## Gd,Si-codoped t-Hf0.5Zr0.5O2 (P42/nmc) with 12.5% Gd and 6.25% Si on the cation sublattice and 3.12% of O sites vacant for charge compensation, 0 GPa, Hf13Zr13Gd4Si2O62 quasirandom supercell, single configuration
LDA results
remark: not checked against measurements; the tetragonal cell is distorted, and is tetragonal only on average
average ion-clamped dielectric constant ε∞: 5.12

## single phosphorus adatom on a bare NiAl(110) surface
transition-state theory on rev-vdW-DF2 with r2SCAN+rVV10's prefactor results
remark: the same calculation in r2SCAN+rVV10 missed its lab check on barriers
site-to-site jump frequency per path along the easiest direction at 25 °C: 85 s⁻¹
site-to-site jump frequency per path along the easiest direction at 100 °C: 13000 s⁻¹
site-to-site jump frequency per path along the easiest direction at 250 °C: 4.1e+06 s⁻¹
site-to-site jump frequency per path along the easiest direction at 400 °C: 9.8e+07 s⁻¹

## cubic Y2O3 in Ia-3, cubic, (N_O + N_O) complex, charge -1, spin 1/2, about C2 symmetry, nucleus: O with 4 Y at 2.25 to 2.37 Å, 2.97 Å from the atom with the most spin, mean of 2 alike
PBEsol on HSE06 geometries results
remark: this charge is never the stable one
¹⁷O hyperfine coupling (Axx + Ayy + Azz)/3: -0.87 MHz
¹⁷O anisotropic hfi parameter (A∥ − a)/2: -1.64 MHz
nuclear quadrupole coupling constant of ¹⁷O: -0.62 MHz
Voronoi spin population of the atom: 0.010 electrons

## CH3CH(CH3)OH on Rh(111) precovered with C5HF6O2 (hfac) at 1.3 per nm², 1.57 nm² cell, hfac: hexafluoroacetylacetonate
rev-vdW-DF2 results
remark: this method missed its lab check on clean surfaces; the clean surface's cell may differ in width
E_ads − E_ads(clean surface), positive if weaker: -0.51 eV

## Al in Fm-3m, cubic, Mo-H pair (Mo on Al's site and interstitial H), separated by 1.75 Å, 4 host atoms adjacent to both, 5 Al around H, 108-site supercell
RPBE on rescaled r2SCAN geometries results
remark: not checked against measurements
binding energy (positive for attraction): 0.204 eV

## wurtzite ZnO in P63mc, hexagonal, (Cu_Zn + Mg_Zn) complex, charge 0, spin 1/2, about C1 symmetry, nucleus: Cu with 4 O at 1.89 to 2.04 Å, part of the defect and with the most spin
PBEsol on HSE06 geometries results
Voronoi spin population of the atom: 0.586 electrons

## bare (0001) β-Si3N4, F atom (in C4F5; bonded to C; F-C 1.29 Å; one of 3 alike) of reacted octafluorocyclobutane (split into C4F5 (on N and Si) and 3 × F (on Si)), adsorbed at an areal density of 0.67/nm²
PBEsol ΔSCF on r2SCAN+rVV10 geometries results
remark: its lab check passed, but had no case like this; the surface is metastable, as it has a lower form; other products may be lower
binding energy Eb of the fluorine 1s level with respect to the vacuum level of the surface without adsorbates (calibrated to one measured line): 693.88 eV

## MgF2 in P42/mnm, rutile-type structure, in tension along [110], other stresses relaxed
HSE06 on r2SCAN geometries results
remark: the same calculation in r2SCAN missed its lab check; in r2SCAN an instability sets in before the peak
estimated ideal tensile strength σ_ideal at the r2SCAN peak-stress strain: 13.5 GPa

## zinc-blende ZnSe in F-43m, Cl on Se's site next to N on Se's site, charge 0, atom: N with 4 Zn at 1.92 to 1.99 Å, part of the defect
r2SCAN ΔSCF results
remark: such values missed their lab check
N 1s core-level binding energy shift relative to substitutional N on the Se site in charge state -1: 0.43 eV
N 1s initial-state CLS vs. N_Se (q = -1): 0.41 eV
final-state relaxation contribution to the N 1s BE shift (reference: N on the Se sublattice at charge -1): 0.02 eV

## the reaction HCHO* → CH2* + O* on Ru(0001) precovered with 5.9 C2H5 per nm², 1.02 nm² cell
rev-vdW-DF2 results
remark: this method missed its lab check on clean surfaces' barriers
activation energy (Ea) relative to the adsorbed reactant state: 0.91 eV
ΔΔE_TS (covered − clean, each vs. gas phase): 0.64 eV

## bare TiN(100) surface, ordered monolayer of the thiol C7H8S (R-SH → RS* + ½ H2, R = benzyl)
optB88-vdW on rev-vdW-DF2 geometries results
remark: this kind of calculation missed its lab check
surface coverage that minimizes the energy per molecule (out of 3.2, 3.74 and 4.48): 3.74 molecules/nm²

## Si(111), with one H on each top Si atom, after 7.8 exchanges per nm² of H for F, one impact of a neutral 25 eV Ar atom, incident along the normal, aimed at a point 0.1 Å from the highest Si atom, on a line that passes 0.10 Å from F 1.6 Å above the top and 0.10 Å from Si at the top, slab at 0 K, depths below the host's highest atom, negative above it
r2SCAN molecular dynamics results
remark: one trajectory, not a mean
depth of the impinging particle after 91.9 fs of simulation time: -2.84 Å
depth of the impinging particle after 132.7 fs of simulation time: -3.09 Å
depth of the impinging particle after 174.7 fs of simulation time: -3.43 Å
depth of the impinging particle after 216.7 fs of simulation time: -3.87 Å
depth of the impinging particle after 258.7 fs of simulation time: -4.36 Å
depth of the impinging particle after 300.7 fs of simulation time: -4.86 Å